Calculated properties

MoReS4 in C2/m, #12 / r2SCAN+D3(BJ) / average layer-to-layer distance 6.130 angstrom
PtNiO4 in C2/m, #12 / PBE+D3(BJ) / average layer-to-layer distance 4.345 angstrom
ordered MoS0.5Se1.5 in Cm, #8 / PBE+D3(BJ) / average layer-to-layer distance 6.266 angstrom
FeCoO4 in P2/m / PBE+D3(BJ) / average layer-to-layer distance 4.525 angstrom
ordered W0.5Mo0.5Te2 in Cm, #8 / r2SCAN+D3(BJ) / average layer-to-layer distance 7.083 angstrom
HfSTe in C2/m, #12 / PBE+D3(BJ) / average layer-to-layer distance 6.463 angstrom
BiSbSeTe2 in P2/m, #10 / PBE+D3(BJ) / average layer-to-layer distance 9.809 angstrom
ordered FeS0.5Se0.5 in P21/m, #11 / rVV10 (remark: doubtful) / average layer-to-layer distance 5.304 angstrom
ZrSnSSe3 in Cm, #8 / PBE+D3(BJ) / average layer-to-layer distance 5.987 angstrom
Cu2WS2Se2 in P2 / PBE+D3(BJ) / average layer-to-layer distance 5.245 angstrom
monoclinic GeP in C2/m / r2SCAN+D3(BJ) / average layer-to-layer distance 6.500 angstrom
PtPdS4 in P2/m / rev-vdW-DF2 / average layer-to-layer distance 4.710 angstrom
ordered GeS0.5Se0.5 in P21/m, #11 / rev-vdW-DF2 / average layer-to-layer distance 5.397 angstrom
TaWMoS6 in Cm, #8 / r2SCAN+D3(BJ) / average layer-to-layer distance 6.053 angstrom
ordered Sb2Se1.5S1.5 in P2/m, #10 / PBE+D3(BJ) / average layer-to-layer distance 9.213 angstrom
SnGeSSe in Pm / rVV10 / average layer-to-layer distance 5.677 angstrom
ZrSn2Se6 in C2/m, #12 / rev-vdW-DF2 / average layer-to-layer distance 6.139 angstrom
TaSe2 in C2/m, #12 / PBE+D3(BJ) / average layer-to-layer distance 6.079 angstrom
ZrSnS4 in P2/m, #10 / PBE+D3(BJ) / average layer-to-layer distance 5.710 angstrom
TiSnS4 in P2/m, #10 / PBE+D3(BJ) / average layer-to-layer distance 5.567 angstrom
LiFeI4 in C2/m, #12 / rev-vdW-DF2 / average layer-to-layer distance 6.591 angstrom
TiSn2S4Se2 in C2/m, #12 / PBE+D3(BJ) / average layer-to-layer distance 5.760 angstrom
TiSn2S6 in C2/m, #12 / PBE+D3(BJ) / average layer-to-layer distance 5.692 angstrom
BeCl2 in P-3m1, #164, 2D form, 4 layers / PBE+D3(BJ) (remark: doubtful) / average layer-to-layer distance 5.751 angstrom